DFT results

Calculations on Au1 B1 S2 [I-42d] with MACE-MPA-0 (machine-learned potential) yield a formation enthalpy of 0.0 eV/atom.
With GGA-PBE, we obtain for cubic vacancy-ordered double perovskite Rb2SnI6 a formation enthalpy of -1.0 eV/atom.
With DFT-LDA, we obtain for Co1 Hf2 Ru3 Si4 [C222] (remark: doubtful: it includes the strain energy of another functional's geometry) a formation enthalpy of -0.7 eV/atom.
Calculations on Hf1 Mo3 S8 [P-6m2] with DFT-LDA yield a formation enthalpy of -1.2 eV/atom.
With GGA-PBE, we obtain for stannite Cu2CdSnSe4 (remark: doubtful: it includes the strain energy of another functional's geometry) a formation enthalpy of -0.4 eV/atom.
With r²SCAN, we obtain for Hg3 P2 [Pn-3m] a formation enthalpy of 0.5 eV/atom.
With GGA-PBE, we obtain for O4 Ti1 V1 [I-4m2] (remark: doubtful: it includes the strain energy of another functional's geometry) a formation enthalpy of -2.7 eV/atom.
With RPBE, we obtain for Mn1 S2 Zn1 [Cm] (remark: doubtful: it includes the strain energy of another functional's geometry) a formation enthalpy of -0.7 eV/atom.
With r²SCAN, we obtain for Cd1 O4 Zn3 [Cm] (remark: doubtful: it includes the strain energy of another functional's geometry) a formation enthalpy of -1.5 eV/atom.
Experiment gives In2O3 (R-3c) a formation enthalpy of -925.92 kJ/mol (α, 298 K). Calculations on corundum-type In2O3 [R-3c] with DFT-LDA yield a formation enthalpy of -1.9 eV/atom.
With MACE-MPA-0 (machine-learned potential), we obtain for Ge4 Ni1 Pt1 Ru2 [Pm] a formation enthalpy of -0.4 eV/atom.
Calculations on Ag1 B2 C2 In1 [P-3m1] with GGA-PBEsol yield a formation enthalpy of 0.4 eV/atom.
With GGA-PBE, we obtain for Ag1 Bi1 Co3 In1 [P-6m2] a formation enthalpy of 0.5 eV/atom.
With r²SCAN+rVV10, we obtain for B1 K1 Mg1 O3 [P6_3/mmc] a formation enthalpy of -2.7 eV/atom.
Calculations on F2 Ga2 Mg1 N2 [F-43m] with GGA-PBE yield a formation enthalpy of -1.1 eV/atom.
Calculations on Cr1 P1 Pb1 [P2_1/c] with GGA-PBE yield a formation enthalpy of 0.1 eV/atom.
Calculations on CoZnTe2 [R-3m] with GGA-PBE yield a formation enthalpy of 0.0 eV/atom.
With r²SCAN, we obtain for Ga4 S1 Se2 Te1 [P3m1] (ordering with P3m1 symmetry, 12% of pairs unlike) (remark: doubtful: it includes the strain energy of another functional's geometry) a formation enthalpy of -0.6 eV/atom.
With WC, we obtain for VMoO5 [I4mm] (remark: doubtful: it includes the strain energy of another functional's geometry) a formation enthalpy of -2.0 eV/atom.
Calculations on Ga1 O4 V1 [Cmmm] with DFT-LDA (remark: doubtful: it includes the strain energy of another functional's geometry) yield a formation enthalpy of -2.3 eV/atom.
Calculations on Hf1 O6 Pb2 Sn1 [P4/mmm] with SevenNet-0 (machine-learned potential) yield a formation enthalpy of -2.0 eV/atom.
Calculations on Hf1 O4 Zr1 [P2_1/c] with vdW-DF-cx yield a formation enthalpy of -3.7 eV/atom.
Calculations on a sheet of Bi4Se3Te3 with GGA-PBE yield a formation enthalpy of -0.3 eV/atom.
Measurements on W2C (phase not stated) find a formation enthalpy of -26 kJ/mol (298 K). With PET-OMAD-S (machine-learned potential), we obtain for orthorhombic W2C a formation enthalpy of -0.1 eV/atom.